First-principles data

With r2SCAN+rVV10, we obtain for amorphous Se-Sb-Te (35 at.% Sb and 27 at.% Te, balance Se) (remark: a learned potential made the glass) a constant-volume specific heat (harmonic approximation, 500 K) of 0.230 J/(g K) and a constant-volume specific heat (harmonic approximation, 600 K) of 0.231 J/(g K).

With r2SCAN+rVV10, we obtain for amorphous Ge-Se-Sb-Te (25 at.% Se, 23 at.% Sb and 21 at.% Te, balance Ge) (remark: a learned potential made the glass) a constant-volume specific heat (harmonic approximation, 500 K) of 0.254 J/(g K) and a constant-volume specific heat (harmonic approximation, 600 K) of 0.255 J/(g K).

With r2SCAN+rVV10, we obtain for amorphous Si58C19H16O7 at 2.457 g/cm³ (remark: a learned potential made the glass) a constant-volume specific heat (harmonic approximation, 500 K) of 1.00 J/(g K) and a constant-volume specific heat (harmonic approximation, 600 K) of 1.06 J/(g K).

With r2SCAN, we obtain for amorphous Co64P22Nb14 (remark: a learned potential made the glass) a constant-volume specific heat (harmonic approximation, 500 K) of 0.416 J/(g K) and a constant-volume specific heat (harmonic approximation, 600 K) of 0.421 J/(g K).

Calculations on amorphous Co53Fe27Zr14Si6 with r2SCAN (remark: a learned potential made the glass; some cells are partly ordered) yield a constant-volume specific heat (harmonic approximation, 500 K) of 0.399 J/(g K) and a constant-volume specific heat (harmonic approximation, 600 K) of 0.402 J/(g K).

Calculations on amorphous silicon zirconium aluminum oxide (Si0.67Zr0.18Al0.15O1.925) with r2SCAN+rVV10 (remark: a learned potential made the glass) yield a constant-volume specific heat (harmonic approximation, 500 K) of 0.840 J/(g K) and a constant-volume specific heat (harmonic approximation, 600 K) of 0.890 J/(g K).

With r2SCAN+rVV10, we obtain for amorphous Te-Sb-Ge (36 at.% Sb and 8 at.% Ge, balance Te) (remark: a learned potential made the glass) a constant-volume specific heat (harmonic approximation, 500 K) of 0.204 J/(g K) and a constant-volume specific heat (harmonic approximation, 600 K) of 0.205 J/(g K).

Calculations on amorphous Al23Y13.6Sr6O50.5N6.9 with r2SCAN+rVV10 (remark: a learned potential made the glass) yield a constant-volume specific heat (harmonic approximation, 500 K) of 0.667 J/(g K) and a constant-volume specific heat (harmonic approximation, 600 K) of 0.693 J/(g K).